crystal, system, functional, remark, log10 of the uptake rate on oxidised TiN over that on SiO2 (150 °C), log10 of the uptake rate on oxidised TiN over that on SiO2 (250 °C), log10 of the uptake rate on oxidised TiN over that on SiO2 (350 °C)
"TiN(111), with a full layer of O in the places of the next N, and H on one O in three versus amorphous SiO2 with 4.1 OH per nm²", "initial uptake of dicarbonyl(cyclopentadienyl)(ethyl)ruthenium with no inhibitor, precursor at 10 Pa", transition-state theory on rev-vdW-DF2//r²SCAN+rVV10 (no better than guessing on published processes), "this method missed its lab check on sticking probabilities; first steps on ideal surfaces, not a film's selectivity; one patch of a glass that a learned potential made; the slab has a lower form; this approach missed its lab check on selectivity; uptake on SiO2 is rough; uptake on oxidised TiN is rough", -11.0, -9.2, -8.0